First-principles data

At the ωB97M-V/SMD//B3LYP-D4 level, intermediate IM2 in the Ti-O bond-breaking reaction of HF2⁻(aq) with the TiO2 model cluster Ti(OH)3-OTi(OH)3 (2 further explicit waters, etchant at 1 mol/L, a path on which the metal first binds the new group; at this point: with the bond whole and a new group other than water on the metal) shows a bond order (Wiberg) of the Ti–O linkage to the departing fragment of 0.58, a partial charge on the central Ti from IAO population analysis of 1.44 e and a net atomic charge of the leaving O from IAO population analysis of -0.77 e.

According to ωB97M-V/SMD//B3LYP-D4, the first transition state in the aqueous cleavage of the Ti-O bond of Ti(OH)3-OTi(OH)3 (a cluster model of TiO2) by HF2⁻ (1 further explicit water, etchant at 1 mol/L, a path on which the metal first binds the new group; at this point: Ti-F forms) has a bond order (Wiberg) of the Ti–O linkage to the departing fragment of 0.98, a partial charge on the central Ti from IAO population analysis of 1.50 e, a net atomic charge of the leaving O from IAO population analysis of -0.77 e and a Ti-F WBO (bond being formed) of 0.09.

According to ωB97M-V/SMD//B3LYP-D4, the second transition state for Ti–O bond cleavage by aqueous F⁻ in the TiO2 cluster model Ti(OH)F2-OTi(OH)3 (3 further explicit waters, etchant at 1 mol/L, a path on which the metal first binds the new group; at this point: H transfer) has a bond order (Wiberg) of the Ti–O linkage to the departing fragment of 0.39, a partial charge on the central Ti from IAO population analysis of 1.50 e and a net atomic charge of the leaving O from IAO population analysis of -0.79 e.